## Mg2HgZnO4 (P4/mmm)
DFT-LDA results
remark: doubtful: it includes the strain energy of another functional's geometry
ΔEf: -1.8 eV/atom

## CuCa2 (Pnma), +3.6% uniaxial strain along [100]
GGA-PBE results
mean density of states in a window of roughly ±0.4 eV centred on EF: 0.791 states/eV per atom

## GeSb2Se4 (I-4m2), at 1.5 GPa
GGA-PBEsol results
lattice parameter along the a axis: 5.606 angstrom
c: 11.03 angstrom
mass density: 6.054 g/cm3
mean nearest-neighbor separation: 2.765 angstrom
min. Ge–1NN distance: 2.713 angstrom
d_max from Ge to its first coordination shell: 2.804 angstrom

## Zn5S4Se (R3m)
GGA-PBEsol results
calculated direct band gap: 1.560 eV

## Al3Ga2InSb6 (P31m), -2.4% uniaxial strain along [0001]
GGA-PBE results
lattice parameter along the a axis: 7.701 angstrom
c: 7.106 angstrom
mass density: 4.849 g/cm3
mean nearest-neighbor separation: 2.682 angstrom
min. In–1NN distance: 2.822 angstrom
d_max from In to its first coordination shell: 2.834 angstrom

## Al3P2N, two-dimensional crystal
GGA-PBEsol results
E_vac − E_CBM: 2.9 eV

## ordered Si0.5Sn0.5 (R-3m), +2% biaxial strain in the (11-20) plane, other dimensions held
GGA-PBE results
energy difference ΔE with respect to the unstrained lattice: 8.838 meV/atom
mean biaxial stress (tension positive): 2.396 GPa

## GeSiO4 (Cmmm), +1% biaxial strain in the (001) plane
GGA-PBEsol results
calculated direct band gap: 2.913 eV

## Al3P2As (Pmm2), +1.2% shear strain between [001] and [100]
DFT-LDA results
electron effective mass m*: 0.30 m₀

## Se (P3121), -1% biaxial strain in the (0001) plane
PBE+D3(BJ) results
energy difference ΔE with respect to the unstrained lattice: 0.578 meV/atom
mean biaxial stress (tension positive): -0.328 GPa

## TaSi7C8 (P3m1)
GGA-PBE results
mass density: 4.475 g/cm3
mean nearest-neighbor separation: 1.912 angstrom
lattice parameter along the a axis: 3.125 angstrom
c: 20.78 angstrom
average Ta-site bond length (4 nearest neighbors): 2.075 angstrom

## NiCoSi2 (P4/mmm), -3.6% biaxial strain in the (100) plane, other dimensions held
GGA-PBE results
calculated electronic band gap: 0.0 eV

## Nb3Ti2N5 (P-6m2), +0.8% biaxial strain in the (0001) plane
MACE-MPA-0 (machine-learned potential) results
energy difference ΔE with respect to the unstrained lattice: 2.948 meV/atom
mean biaxial stress (tension positive): 5.560 GPa

## Al4Co2RhRu (Pmm2), +1.6% uniaxial strain along [010]
GGA-PBEsol results
mean atomic volume: 12 A^3/atom

## B1 SnC
PET-MAD-S 1.6 (machine-learned potential) results
bulk modulus B0: 155 GPa

## TaNaN2 (R-3m), +3% biaxial strain in the (0001) plane
GGA-PBEsol results
mean atomic volume: 12 A^3/atom